Calculated properties

| Compound | Space group | Case | Theory | Remark | DOS near EF (about ±0.4 eV) [states/eV per atom] |
|---|---|---|---|---|---|
| AlSb | Cmcm | - | GGA-PBEsol | - | 0.309 |
| Ca₂CuN₂ | No. 139 | neutral N antisite on the Cu site, 25-atom cell | HISS | doubtful: the average over energy may be far from the value at the Fermi level itself, and can even change the other way | 0.293 |